{"compound": "clean α-Al2O3(0001) surface", "system": "reaction CCTBA → CO* + C11H10Co2O5* (dissociative adsorption), 1.37 nm² simulation cell", "method": "r2SCAN+rVV10", "length of the new Co-O bond in the product [Å]": 2.10, "length of the new C-Al bond in the product [Å]": 2.23}